DFT results

| Formula | Case | Method | Remark | Tensile surface stress along the 3.77 Å in-plane lattice vector (compression negative) [N/m] | Surface stress τ transverse to the 3.77 Å unit-cell edge (τ > 0 tensile) [N/m] | Absolute value of the shear surface stress τ_xy with x parallel to the 3.77 Å lattice vector [N/m] |
|---|---|---|---|---|---|---|
| anatase TiO₂ (001) (bulk I41/amd, free-standing slab, 5 cation layers) | clean surface | r2SCAN+rVV10 | not checked against measurements | 2.84 | 2.85 | 0.01 |